Computed values

| compound | symmetry | case | expt. | functional | remark | result |
|---|---|---|---|---|---|---|
| Sn3PbO4 | - | sheet | - | MACE-MPA-0 (machine-learned potential) | - | formation energy per atom -1.35 eV atom⁻¹ |
| Hf2Se3Te | P3m1 | neutral V_{Te}, 24-atom cell | - | PBE+D3(BJ) | - | near-Fermi-level density of states (DOS, window half-width ≈ 0.4 eV) 0.328 states/eV per atom |
| TiTaCN | R3m | - | - | optB86b-vdW | - | near-Fermi-level density of states (DOS, window half-width ≈ 0.4 eV) 0.333 states/eV per atom |
| Al4GeO8 | C2/m | neutral V_{Al} (4-fold site), 26-atom cell | - | PBEsol | - | net spin magnetic moment per cell 3 μ_B; maximum site-projected spin moment 0.545 μ_B |
| Ta2NbN3 | - | (10-10) film, about 14 Å thick (on the ordered crystal's own axes), with P for the outermost N | - | LDA | - | work function 5.11 eV |
| tetragonal BaO2 | I4/mmm | F substituting for O, 25% F | - | HSE06 | - | calculated HOMO-LUMO gap 2.469 eV; net spin magnetic moment per cell 1 μ_B; maximum site-projected spin moment 0.714 μ_B |
| YAl4N5 | C2/m | (100) surface, 17.4 Å film | - | LDA | - | EA 5.30 eV |
| AgCuIn4 | I422 | - | - | PBEsol | - | average volume per atom 20.4 A^3/atom |
| H12CrN4Cl2I | C2/m | neutral V_{Cl}, 40-atom cell, from the pure elements | - | PBEsol | - | ΔE_f 2.92 eV |
| B1 KF(110) surface | - | 15.0 Å film | bulk KF (rock-salt, Fm-3m): band gap = 11.0 eV (approximate) | HSE06@PBE | - | calculated smallest direct gap 6.669 eV |
| chalcopyrite CuInSe2(110) surface | - | 6.2 Å film | - | PBE | - | surface energy per unit area 0.30 J/m^2 |
| hausmannite (Mn3O4) | - | S_{O}, 1 in 16 | - | RPBE | not the ground state | net spin magnetic moment per cell 51.98 μ_B; maximum site-projected spin moment 4.552 μ_B |
| D022 NbPd3 | I4/mmm | (100) surface, 3.9 Å film | - | PBE | - | work function 4.86 eV |
| NaGaSiGeO6 | C2 | - | - | rSCAN | - | calculated VBM–CBM gap 4.27 eV |
| CsRb4Ca2As3(100) surface | I4/mmm | 10.9 Å film | - | r2SCAN | - | surface energy per unit area 0.31 J/m^2 |
| ScGe2SbS5 | P3m1 | nanosheet, 1 layer | - | r2SCAN+rVV10 | - | energy of cleavage 0.36 J/m^2 |
| Si2GeSn(11-20) surface | R3m | 4.1 Å film, hydrogen-capped | - | revPBE | - | EA 2.88 eV |
| AlCl3 | C2/m | nanosheet, 3 layers | - | r2SCAN+D3(BJ) | - | calculated VBM–CBM gap 5.98 eV |
| InCo(110) surface | Pm-3m | 8.7 Å film | - | PBEsol | - | surface energy per unit area 1.36 J/m^2 |
| Pd3PtTe4(10-10) surface | P-3m1 | 7.2 Å film | - | r2SCAN | - | near-Fermi-level density of states (DOS, window half-width ≈ 0.2 eV) 0.445 states/eV per atom |
| Sb4S3SeTe2 | - | Sn_{Sb} (site 3 of 4) in a sheet, 1 in 16 | - | PBEsol | doubtful | net spin magnetic moment per cell 0.977 μ_B |
| NiAl2 | Immm | - | - | MEAM (force field) | - | average volume per atom 13.3 A^3/atom |
| Co2Pd | - | film with its surfaces parallel to the (001) planes, about 12 Å thick ({110} on the underlying cubic axes), with Fe for the outermost Co | - | PBEsol | - | magnetization M 1.55 μB per atom |
| TiSi | Cmmm | Zr substituting for Ti, 1 in 16 | - | PBEsol | - | energy of substitution 0.18 eV |